Calculated properties

Al on C's site in C (space group Fd-3m) (charge +1, 2 unpaired electrons, no free-carrier scattering, 1e20 defects/cm³) was studied in HSE06 (partly with r²SCAN force constants) + T-matrix and Boltzmann transport (remark: the same calculation in r2SCAN missed its lab check on dopants that give free carriers; leaves out scattering by the defect's spin or reorientation; rough, as its spin state depends on the k-points), where its lattice thermal conductivity at 300 K (with only the defect's mass change) equals 1240 W/(m K) and its lattice thermal conductivity at 300 K (with only the defect's force-constant change) equals 793 W/(m K).
An Oᵢ center in MoAl₅ (space group R3̄c) was studied in RPBE + defect scattering theory (remark: not checked against measurements), where its residual resistivity in the dilute limit (averaged over directions) equals 22.6 μΩ cm per at.%.
A C atom (bonded to 3 H and C) of intact adsorbed Pt(MeCp)Me3 on Ru(0001) (clean surface) (coverage 0.99 per nm²) was studied in r²SCAN ΔSCF on r²SCAN+rVV10 geometries (remark: not checked against measurements; partly dissociated, with a bond stretched by over 18%; at best metastable, as a reacted form is lower), where its core-level C 1s binding-energy shift (relative to C bonded to 3 H and C in gaseous Pt(MeCp)Me3, after adding the adsorbate-free surface's work function) equals -0.76 eV, its initial-state part of the C 1s shift (relative to C bonded to 3 H and C in gaseous Pt(MeCp)Me3, after adding the adsorbate-free surface's work function) equals 1.23 eV and its final-state (screening) part of the C 1s shift (relative to C bonded to 3 H and C in gaseous Pt(MeCp)Me3, after adding the adsorbate-free surface's work function) equals -1.99 eV.
Within LAK on r²SCAN geometries, an O atom (bonded to 1 In and 2 Ga; 3.73 Å from the defect) at interstitial H (charge +1; as a hydroxyl; nearest metals Ga at 2.4 Å, Zn at 2.4 Å, In at 3.1 Å, Ga at 3.3 Å and Ga at 3.3 Å) in a-InGaZnO₄ (low density, 5.24 g/cc) (remark: such values missed their lab check; a learned potential made the glass) is found to have a quadrupole coupling C_Q of ¹⁷O of 5.21 MHz.